crystal  case  functional  effective coordination number around P  mean interatomic distance from P to its bonded neighbors [angstrom]  effective coordination number around O  mean interatomic distance from O to its bonded neighbors [angstrom]
Hf$_{0.5}$Zr$_{0.5}$O$_2$ (polar orthorhombic, No. 29) doped with La and P on 3.12% and 3.12% of the cation sites respectively  relaxed lattice parameters and positions (zero stress), one Hf$_{15}$Zr$_{15}$LaPO$_{64}$ SQS, no configurational averaging  r2SCAN+rVV10  4.0  1.567  3.2  2.098